First-principles data

r2SCAN+SOC run on Ba2Au2Al6Si3 [I4mm], Hg substituting for Al (next to 1 Al and 4 Au), 1 in 12 finished: density of states within about 0.4 eV of the Fermi level = 0.315 states/eV per atom
LDA (VWN) run on Co3Cu [P-6m2] finished: density of states within about 0.4 eV of the Fermi level = 1.056 states/eV per atom, spin polarisation near the Fermi level = -42.61 %, largest spin moment on one atom = 1.580 μB
HSE06 run on Ta4Ir5 [I4/mmm] (remark: doubtful: the cell's symmetry or starting geometry may have kept it from a lower structure) finished: density of states within about 0.4 eV of the Fermi level = 0.498 states/eV per atom
rev-vdW-DF2 run on Sc3ZrO6 [P21/m] finished: density of states within about 0.4 eV of the Fermi level = 0.113 states/eV per atom
r2SCAN run on AgInGa2 [P4/mmm], Li substituting for Ag, 1 in 8 finished: density of states within about 0.4 eV of the Fermi level = 0.354 states/eV per atom
r2SCAN+SOC run on L12 PdCu3 [Pm-3m], yttrium on the palladium site (YPd), 1/8 substitution finished: density of states within about 0.4 eV of the Fermi level = 0.339 states/eV per atom
rVV10 run on Hf2TiV2Se10 [P-3m1] finished: density of states within about 0.4 eV of the Fermi level = 0.491 states/eV per atom, spin polarisation near the Fermi level = 55.94 %, largest spin moment on one atom = 1.291 μB
r2SCAN+SOC run on La2Ir4AlSn3 [P-4m2] finished: density of states within about 0.4 eV of the Fermi level = 0.570 states/eV per atom